compound & symmetry & system & observed & theory & remark & result \\
\hline
Fe$_7$Ni$_3$ & - & (100)-oriented film, film thickness ~13 Å, {110}-oriented with respect to the parent cubic axes, Mn in place of the outermost Fe & - & GGA-PBEsol & - & WF 4.2 eV \\
Pb$_2$SnS$_3$ & Immm & (001) surface, 18.6 Å slab & - & LDA & doubtful: it includes the strain energy of another functional's geometry & surface energy 0.5 J/m² \\
AuSnSb & P213 & Ge substituting for Sb, 1 in 8 & - & r²SCAN & - & energy of substitution 0.5 eV \\
Cs2CaCd2S4 & C2/m & neutral Cd vacancy, 36-atom cell & - & GGA-PBEsol & doubtful: it relaxed to a cell whose proportions differ from the given one's by over 8% & M$_{tot}$ per cell 1.347 μB; maximum spin magnetic moment on a single atom 0.410 μB \\
AuCoS$_2$ & P6$_3$/mmc & rhodium incorporated on the cobalt sublattice ($\mathrm{Rh_{Co}}$), on 1 of 8 sublattice sites & - & GGA-PBEsol & - & theoretical maximum bandgap in the neighbourhood of the Fermi energy 0.206 eV; theoretical E$_{gap}$ (HOMO-LUMO) 0.206 eV \\
ordered Ge$_{0.8}$Si$_{0.2}$ & C2/m & - & - & GGA-PBEsol & - & enthalpy of formation 0.0 eV/atom \\
CrNi$_3$ & P4/mmm & cobalt incorporated on the nickel sublattice ($\mathrm{Co_{Ni}}$) (next to 12 Ni), on 1 of 27 sublattice sites & - & GGA-PBEsol & doubtful & M$_{tot}$ per cell 5.589 μB \\
MgBi$_2$O$_4$ & C2/m & (010) surface, 8.4 Å slab & - & HSEsol & - & theoretical lowest direct band-gap energy E$_{dir}$ 3.306 eV \\
holmium dodecaboride & Fm$\bar{3}$m & (001) surface, 3.7 Å slab & - & r²SCAN & doubtful & surface energy 3.8 J/m² \\
Ca$_2$RuAgO$_6$ & R3 & neutral ruthenium vacancy ($\mathrm{V_{Ru}}$), cell size N$_{atoms}$ = 40 & - & vdW-DF-cx & - & M$_{tot}$ per cell 1.926 μB; maximum spin magnetic moment on a single atom 0.361 μB \\
SrFe$_2$PAs & I4mm & tin incorporated on the arsenic sublattice ($\mathrm{Sn_{As}}$), on 1 of 5 sublattice sites & - & r²SCAN & - & density of states within about 0.4 eV of the Fermi energy 0.658 states/eV per atom \\
Ti$_2$TaMn & P4/mmm & zirconium incorporated on the titanium sublattice ($\mathrm{Zr_{Ti}}$), on 1 of 16 sublattice sites & - & HSE & - & density of states within about 0.4 eV of the Fermi energy 0.589 states/eV per atom \\
La3Rh2InGa2 & Amm2 & - & - & LDA & doubtful: it includes the strain energy of another functional's geometry & enthalpy of formation -0.6 eV/atom \\
KSb$_2$Se$_4$ & P$\bar{1}$ & neutral selenium on the antimony site ($\mathrm{Se_{Sb}}$) (5-fold site), cell size N$_{atoms}$ = 28 & - & HSE & doubtful & theoretical maximum bandgap in the neighbourhood of the Fermi energy 0.664 eV \\
Rb$_2$LiAs & Cmcm & manganese incorporated on the lithium sublattice ($\mathrm{Mn_{Li}}$), on 1 of 8 sublattice sites & - & r²SCAN & - & energy of substitution 0.9 eV \\
MgCoB & P4/nmm & neutral magnesium vacancy ($\mathrm{V_{Mg}}$), cell size N$_{atoms}$ = 24 & - & HSE & - & density of states within about 0.4 eV of the Fermi energy 0.221 states/eV per atom \\
Ni$_3$GeS$_2$Se$_2$ & C2 & copper incorporated on the nickel sublattice ($\mathrm{Cu_{Ni}}$) (site 2 of 2), on 1 of 12 sublattice sites & - & HSE & doubtful: it includes the strain energy of another functional's geometry & energy of substitution -0.2 eV \\
Ac$_3$La & Pm$\bar{3}$m & - & - & MACE-MPA-0 (machine-learned potential) & - & Debye temperature from elastic constants 146.1 K \\
neptunium disilicide & C2/c & neutral silicon vacancy ($\mathrm{V_{Si}}$), supercell size: 24 atoms, chemical potential limit: Si-rich & - & GGA-PBEsol & - & energy of formation 1.0 eV \\
Al4P2AsSb & P3m1 & neutral Al vacancy (next to 1 As and 3 Sb), 72-atom cell & - & r²SCAN & - & average outward breathing displacement of the defect's nearest neighbours -0.333 Å; displacement d$_{max}$ of the most displaced host atom 0.411 Å \\
CsFeF4 & P4/nmm & neutral Fe vacancy, 24-atom cell & - & HSE & not the ground state & theoretical maximum bandgap in the neighbourhood of the Fermi energy 2.063 eV; theoretical E$_{gap}$ (HOMO-LUMO) 2.063 eV; M$_{tot}$ per cell 14 μB; maximum spin magnetic moment on a single atom 3.889 μB \\
BaSr3S4 & Cmmm & P substituting for S (next to 1 Ba and 5 Sr), 1 in 16 & - & PBE0-1/3 & doubtful & theoretical maximum bandgap in the neighbourhood of the Fermi energy 2.630 eV \\
HfFeRhAl & F$\bar{4}$3m & (110) surface, 4.3 Å slab & - & r²SCAN & doubtful & WF 4.0 eV \\
Th2N2S & P-3m1 & (11-20) surface, 12.0 Å film & - & HSE & - & average nearest-neighbour interatomic distance 2.427 Å; height difference between the highest and lowest nuclei in the film 10.03 Å; minimum interatomic distance 2.223 Å \\
Sr2Au & Pnnm & (001) surface, 11.2 Å film & - & r2SCAN+SOC & - & surface energy 0.6 J/m² \\
alpha-quartz germanium oxide & P3$_1$21 & nickel incorporated on the germanium sublattice ($\mathrm{Ni_{Ge}}$), on 1 of 9 sublattice sites & undoped GeO2 (hexagonal, quartz type, P3121): band gap = 6.6 eV & DD-r2SCANH & doubtful & theoretical maximum bandgap in the neighbourhood of the Fermi energy 2.715 eV \\
Ni4CuSe8 & F-43m & - & - & HSE & - & theoretical band-gap energy 0.0 eV \\
WTiO$_4$ & I4$_1$md & (110) surface, 7.1 Å slab & - & GGA-PBEsol & - & WF 4.8 eV \\
platinum monoboride & I4/mmm & (100) surface, 9.5 Å slab & - & LDA & - & WF 5.3 eV \\
Sn2SSe3 & P-1 & sheet, 1 layer & - & HSE06+D3 & - & ionization energy 6.7 eV \\
In$_4$GaAl$_3$Sb$_8$ & Fmm2 & neutral aluminum on the indium site ($\mathrm{Al_{In}}$), cell size N$_{atoms}$ = 32 & - & HSE12 & - & theoretical maximum bandgap in the neighbourhood of the Fermi energy 1.201 eV; theoretical E$_{gap}$ (HOMO-LUMO) 1.201 eV \\
Fr$_2$TaOCl$_5$ & I4mm & tellurium incorporated on the chlorine sublattice ($\mathrm{Te_{Cl}}$) (site 2 of 2), on 1 of 20 sublattice sites & - & LDA & - & M$_{tot}$ per cell 1.002 μB; maximum spin magnetic moment on a single atom 0.416 μB \\